r2SCAN gives ScTe (scandium monotelluride) (space group P6_3/mmc) (P = 1.5 GPa) (remark: without LO-TO splitting) a top optical phonon of 228 cm-1. HSE06 gives CdIr2Sn2 (space group P-3m1) (under biaxial strain of +2% in the (0001) plane) a density of states within about 0.2 eV of the Fermi level of 0.350 states/eV per atom, an energy relative to the unstrained cell of 10.97 meV/atom and a mean in-plane stress, positive in tension of 4.406 GPa. LDA predicts that Hf2Pt2GeSn (space group R3m) has a mean electron mass of 0.88 m_e. OFR2 gives HfZrCO (space group P4/mmm) (lattice parameters set to HfZrCN values) a density of states within about 0.2 eV of the Fermi level of 0.357 states/eV per atom and a mean Fermi velocity of 7.501 10⁵ m/s. optB88-vdW gives TiSnPtSe6 (space group P312) a volume of 25.0 Å³/atom. MACE-MPA-0 (machine-learned potential) predicts that CsRbH2Se2 (space group Pm) (remark: doubtful: it relaxed to a cell whose proportions differ from the given one's by over 8%) has a bulk modulus of 12 GPa. LDA predicts that Pd2AgAu (space group P2/m) has a transverse speed of sound in a polycrystal of 2.020 km/s and an elastic Debye temperature of 273.9 K. G0W0+BSE gives BaTiF6 (barium hexafluorotitanate) (space group R-3m) a binding energy of the lowest direct exciton of 3.022 eV, an energy of the lowest bright exciton of 6.291 eV and a refractive index at 589 nm with excitons of 1.610.